First-principles data

In4Al4As7Sb in Pm (+1% biaxial strain in the (001) plane) was studied in HSE06@PBE, where its calculated band gap equals 0.88 eV. Within HSE06@PBE, Al8C4S3O in R3m, #160 (+1.5% isotropic strain within the (0001) plane) is found to have a calculated band gap of 1.27 eV.